Calculated properties

- 1T-HfS2 (space group No. 164), Pb substituting for Hf: r2SCAN+rVV10 Bader charge on Pb for defect charge state q = 0 1.32 e, Bader charge on Pb for defect charge state q = -1 1.16 e, Bader charge on Pb for defect charge state q = -2 1.01 e